* clean TiN(100), H2 adsorbed on a full inhibitor layer of acetic acid (bound by AcOH → C2H3O2* + ½ H2; 5.6 per nm²), 1.78 nm² cell, gas at 10 Pa: transition-state theory on r²SCAN+rVV10 (remark: this method missed its lab check on layers' densities and losses) log10 of the equilibrium fractional coverage by the intact molecule, ignoring reactions (250 °C) -8.2
* Si0.5Ge0.5(100), with OH on each dimer's Si and H on its Ge, on alternate sides of the row, MoCl5 adsorbed, 1.22 nm² cell, gas at 10 Pa: transition-state theory on HSE06-D3(BJ)//r²SCAN+rVV10 (remark: not checked against measurements; its electronic state is in doubt; one random arrangement of the alloy) log10 of the equilibrium fractional coverage by the intact molecule, ignoring reactions (250 °C) 0.0
* amorphous MoO3 with 4.1 OH per nm² (a model of molybdenum's native oxide), HfCl4 adsorbed on a full inhibitor layer of pyridine (bound by pyridine → C5H4N* + H*; 2.0 per nm²), less one molecule per cell,, 1.46 nm² cell, gas at 10 Pa: transition-state theory on r²SCAN+rVV10 (remark: not checked against measurements; a better pose may have been missed; one patch of a glass that a learned potential made; with estimated vibrations) log10 of the equilibrium fractional coverage by the intact molecule, ignoring reactions (250 °C) 0.0
* amorphous WO3 with 4.1 OH per nm² (a model of tungsten's native oxide), carrying the product of O-H* + Ru(C6H6)(chd) → O-Ru(C6H6)(chd·H)*, H2 adsorbed, 1.46 nm² cell, gas at 10 Pa: transition-state theory on HSE06-D3(BJ)//r²SCAN+rVV10 (remark: not checked against measurements; one patch of a glass that a learned potential made) log10 of the equilibrium fractional coverage by the intact molecule, ignoring reactions (250 °C) -6.8
* disordered RuO2 layer on Ru(0001), with 3.8 OH per nm² (a model of ruthenium's native oxide), MoCl5 adsorbed on a full inhibitor layer of acetylacetone (enol) (bound by Hacac + OH* → C5H7O2* + H2O; 2.5 per nm²), less one molecule per cell,, 1.57 nm² cell, gas at 10 Pa: transition-state theory on rev-vdW-DF2//r²SCAN+rVV10 (remark: not checked against measurements; its electronic state is in doubt; one patch of a glass that a learned potential made; with estimated vibrations) log10 of the equilibrium fractional coverage by the intact molecule, ignoring reactions (400 °C) -0.2
* clean Cu(110), MoCl5 adsorbed, 1.08 nm² cell, gas at 10 Pa: transition-state theory on rev-vdW-DF2//r²SCAN+rVV10 (remark: this method missed its lab check on desorption) log10 of the equilibrium fractional coverage by the intact molecule, ignoring reactions (250 °C) 0.0
* bare Ir(111), MoO2Cl2 adsorbed on a full inhibitor layer of butanethiol (bound by BuSH → C4H9S* + ½ H2; 5.7 per nm²), less one molecule per cell,, 1.59 nm² cell, gas at 10 Pa: transition-state theory on optB88-vdW//r²SCAN+rVV10 (remark: not checked against measurements; the adsorbed precursor is ionized, so this holds only at about one per cell; with estimated vibrations) log10 of the equilibrium fractional coverage by the intact molecule, ignoring reactions (400 °C) -5.0
* amorphous SiO2 surface bearing 4.1 OH groups per nm², MoCl5 adsorbed on a full inhibitor layer of (dimethylamino)dimethyl(3,3,3-trifluoropropyl)silane (bound by SiMe2(C2H4CF3)(NMe2) + H* → SiC5H10F3* + C2H7N; 2.1 per nm²), 1.45 nm² cell, gas at 10 Pa: transition-state theory on r²SCAN+rVV10 (remark: not checked against measurements; one patch of a glass that a learned potential made; the slab has a lower form; with estimated vibrations) log10 of the equilibrium fractional coverage by the intact molecule, ignoring reactions (400 °C) -8.8
* W(110) with a (2×1) array of threefold-coordinated O adatoms at a coverage of 0.5 ML, HfCl4 adsorbed on a full inhibitor layer of (dimethylamino)trimethylsilane (bound by SiMe3(NMe2) → SiC3H9* + C2H6N*; 1.2 per nm²), less one molecule per cell,, 1.70 nm² cell, gas at 10 Pa: transition-state theory on r²SCAN+rVV10 (remark: not checked against measurements; with estimated vibrations) log10 of the equilibrium fractional coverage by the intact molecule, ignoring reactions (250 °C) 0.0
* clean amorphous Al2O3, tricarbonyl(trimethylenemethane)ruthenium adsorbed on a full inhibitor layer of aniline (bound by aniline → C6H6N* + H*; 2.7 per nm²), 1.11 nm² cell, gas at 10 Pa: transition-state theory on ωB97M-V//r²SCAN+rVV10 (remark: not checked against measurements; one patch of a glass that a learned potential made; with estimated vibrations) log10 of the equilibrium fractional coverage by the intact molecule, ignoring reactions (250 °C) -3.7
* clean amorphous HfO2, bis(ethylcyclopentadienyl)ruthenium adsorbed on a full inhibitor layer of aniline (bound by aniline → C6H6N* + H*; 1.7 per nm²), 1.19 nm² cell, gas at 10 Pa: transition-state theory on ωB97M-V//r²SCAN+rVV10 (remark: not checked against measurements; crowded by its periodic images; one patch of a glass that a learned potential made; with estimated vibrations) log10 of the equilibrium fractional coverage by the intact molecule, ignoring reactions (250 °C) -3.8
* β-Si3N4(0001) with Cl and NH coverages of 6.0 and 6.0 nm⁻², tricarbonyl(trimethylenemethane)ruthenium adsorbed, 1.50 nm² cell, gas at 10 Pa: transition-state theory on r²SCAN+rVV10 (remark: not checked against measurements) log10 of the equilibrium fractional coverage by the intact molecule, ignoring reactions (250 °C) -10.1
* ruthenium (0001) with 100% of its fcc hollows filled by adsorbed H, tricarbonyl(2,3-dimethylbutadiene)ruthenium adsorbed, 1.01 nm² cell, gas at 10 Pa: transition-state theory on rev-vdW-DF2//r²SCAN+rVV10 (remark: not checked against measurements; another reaction may be faster) log10 of the equilibrium fractional coverage by the intact molecule, ignoring reactions (250 °C) -8.9
* hydroxylated monoclinic ZrO2(-111), with 4.5 bridging OH per nm², carrying the product of O-H* + MoOCl4 → O-MoOCl3* + HCl, H2 adsorbed, 1.33 nm² cell, gas at 10 Pa: transition-state theory on rev-vdW-DF2//r²SCAN+rVV10 (remark: not checked against measurements) log10 of the equilibrium fractional coverage by the intact molecule, ignoring reactions (250 °C) -8.3
* clean Pt(111), bis(acetylacetonato)dioxomolybdenum adsorbed, 1.67 nm² cell, gas at 10 Pa: transition-state theory on r²SCAN+rVV10 log10 of the equilibrium fractional coverage by the intact molecule, ignoring reactions (250 °C) 0.0
* H/Si(110) (1 H on each first-layer Si), bis(cyclopentadienyl)ruthenium adsorbed, 1.25 nm² cell, gas at 10 Pa: transition-state theory on HSE06-D3(BJ)//r²SCAN+rVV10 (remark: not checked against measurements) log10 of the equilibrium fractional coverage by the intact molecule, ignoring reactions (250 °C) -7.9
* amorphous Ta2O5 surface bearing 4.7 OH groups per nm², MoCl5 adsorbed on a full inhibitor layer of butanethiol (bound by BuSH + OH* → C4H9S* + H2O; 3.1 per nm²), less one molecule per cell,, 1.27 nm² cell, gas at 10 Pa: transition-state theory on r²SCAN+rVV10 (remark: not checked against measurements; one patch of a glass that a learned potential made; the slab has a lower form; with estimated vibrations) log10 of the equilibrium fractional coverage by the intact molecule, ignoring reactions (400 °C) -3.0
* amorphous Si2N2O with surface coverages of 1.7 nm⁻² for NH2, 3.4 nm⁻² for OH and 3.4 nm⁻² for NH, (1-ethyl-1,4-cyclohexadiene)(ethylbenzene)ruthenium adsorbed, 1.18 nm² cell, gas at 10 Pa: transition-state theory on rev-vdW-DF2//r²SCAN+rVV10 (remark: not checked against measurements; one patch of a glass that a learned potential made; the slab has a lower form) log10 of the equilibrium fractional coverage by the intact molecule, ignoring reactions (250 °C) -7.2
* a-TiO2 (4.1 OH nm⁻²) bearing O-Ru(dmpd)* from O-H* + Ru(dmpd)2 → O-Ru(dmpd)* + Hdmpd, H2 adsorbed, 1.46 nm² cell, gas at 10 Pa: transition-state theory on r²SCAN+rVV10 (remark: not checked against measurements; one patch of a glass that a learned potential made; the precursor's own reaction is doubtful) log10 of the equilibrium fractional coverage by the intact molecule, ignoring reactions (250 °C) -6.6
* clean Rh(111), MoCl5 adsorbed on a full inhibitor layer of (dimethylamino)trimethylsilane (bound by SiMe3(NMe2) → SiC5H14N* + ½ H2; 2.0 per nm²), 0.99 nm² cell, gas at 10 Pa: transition-state theory on r²SCAN+rVV10 (remark: not checked against measurements; r2SCAN+rVV10's magnetism here may be an artefact; the inhibitors move aside, over an unknown barrier; with estimated vibrations) log10 of the equilibrium fractional coverage by the intact molecule, ignoring reactions (400 °C) 0.0
* OH-functionalized 4H-SiC(0001) with one group on each top-layer Si atom, (1-ethyl-1,4-cyclohexadiene)(ethylbenzene)ruthenium adsorbed, 0.98 nm² cell, gas at 10 Pa: transition-state theory on r²SCAN+rVV10 (remark: not checked against measurements; crowded by its periodic images; on the hexagonally stacked one of this polytype's two terraces) log10 of the equilibrium fractional coverage by the intact molecule, ignoring reactions (250 °C) -6.4
* bare Mo(110), MoO2Cl2 adsorbed on a full inhibitor layer of benzenethiol (bound by PhSH → C6H5S* + ½ H2; 2.0 per nm²), less one molecule per cell,, 1.54 nm² cell, gas at 10 Pa: transition-state theory on r²SCAN+rVV10 (remark: not checked against measurements; with estimated vibrations) log10 of the equilibrium fractional coverage by the intact molecule, ignoring reactions (400 °C) 0.0